DFT results

Q: What does MACE-MPA-0 (machine-learned potential) give for tetragonal PdCoSc2 (P4/mmm, #123)?
A: The K_0 is 113 GPa.